DFT results

monoclinic monocalcium gallate was studied in DFT (r2SCAN), where its shear modulus G equals 41 GPa and its Young's modulus E equals 105 GPa.